[r²SCAN] Al2Rh3S (I4/mmm, no. 139): volume per atom = 15.3 Å^3/atom